Simulation summary

Within DFT (r2SCAN), Al₅Cu₃Rh₂(010) (space group #8) (6.1 Å thick film) (remark: doubtful: it includes the strain energy of another functional's geometry) is found to have a surface energy of 1.69 J/m².
MoHfN₂(11-20) (space group #187) (3.6 Å thick film) was studied in DFT (PBEsol), where its surface energy equals 1.63 J/m².